DFT results

bare ruthenium(0001), reaction [C2H3O2]* + HfI4 → I* + [C2H3O2]HfI3* at a full inhibitor layer of acetic acid (bound by AcOH → C2H3O2* + ½ H2; 7.6 per nm²), less one molecule per cell,, 1.57 nm² periodic slab model; r2SCAN+rVV10 (remark: not checked against measurements); reaction energy from the separated reactants to the adsorbed products -2.03 eV